According to HSE06-D3(BJ)//r²SCAN+rVV10 with a ωB97M-V cluster correction, the reaction Si-H* + SiCl4 → Si-SiCl3* + HCl (ligand exchange on a hydrogen-ended surface) on H-terminated Si(111) (one H per surface Si atom) (1.15 nm² supercell) (remark: not checked against measurements) has a pre-reaction adsorption energy (negative = energetically favorable) of -0.38 eV, a reaction energy after byproduct desorption, relative to the separated reactants of 0.43 eV, a pre-desorption reaction energy E_rxn (vs. separated reactants) of 0.22 eV and a ΔE_des (gaseous product) of 0.21 eV.

At the rev-vdW-DF2//r²SCAN+rVV10 level, the etch step (*O)Si(OH)3 + H2O(g) → *OH + Si(OH)4(g) (H2O breaking the last Si-O back bond, with a neighbouring group of the surface as the proton's relay; once the site has reacted with 1 H2O) on (0001) face of alpha-quartz SiO2 bearing 9.7 geminal silanols per square nanometer (1.44 nm² surface cell) (remark: not checked against measurements) shows an energy of adsorption before reaction (negative = favourable) of -0.65 eV, a reaction energy ΔEr (free reactants → free products) of 0.77 eV, an energy change on forming the adsorbed products from the separated reactants of -0.26 eV and an E_des of the gaseous product of 1.03 eV.